ωB97M-V/SMD//B3LYP-D4 predicts that the aqueous-phase peracetic acid oxidation of the Si-Ge bond in a Si(GeH3)(OH)2-GeH3 cluster representing SiGe (3 further explicit waters, etchant at 1 mol/L, multistep oxidation) (remark: this method missed its lab check; ωB97M-V's barriers for Ge and SiGe are far above those from measured etch rates) has a largest free energy barrier at 25 °C measured from the reactants or any preceding minimum of 73.5 kJ mol⁻¹, a common logarithm of the transition-state theory (TST) rate per bond per second in 1 molar etchant at 25 °C of -0.1 and a log10 of the bimolecular Eyring rate constant per bond (L mol⁻¹ s⁻¹, 25 °C, dilute limit) of -0.1.
ωB97M-V/SMD//B3LYP-D4 predicts that the aqueous cleavage of the Ge-Ge bond of GeH2F-GeH3 (a cluster model of germanium) by OH⁻ (3 further explicit waters, etchant at 1 mol/L, associative path) (remark: this method missed its lab check; ωB97M-V's barriers for Ge and SiGe are far above those from measured etch rates) has a largest free energy barrier at 25 °C measured from the reactants or any preceding minimum of 83.2 kJ mol⁻¹, a common logarithm of the transition-state theory (TST) rate per bond per second in 1 molar etchant at 25 °C of -1.8 and a log10 of the bimolecular Eyring rate constant per bond (L mol⁻¹ s⁻¹, 25 °C, dilute limit) of -0.9.